Task: estimate the r2SCAN result for S5 Sm2 Th1 (Pnma, #62).
Answer: √⟨u_a²⟩ of S at 298 K 0.091 angstrom, rms displacement u_rms of S along [010] at T = 298 K 0.090 angstrom and rms vibrational amplitude of sulfur in the c direction at 298 K 0.087 angstrom